First-principles data

crystal, space group, method, result
SrGdCuSe2S, Cmcm, r2SCAN, "band centre from the valence band top (filled shells, Se 4p) -2.44 eV; electrons per atom (filled shells, S 3p) 5.0; band centre from the valence band top (filled shells, S 3p) -3.34 eV"
PdNb8Si2Sb4, I-42m, r2SCAN, quadrupole coupling size (Sb) 79.7 MHz; highest NQR line (Sb) 23.8 MHz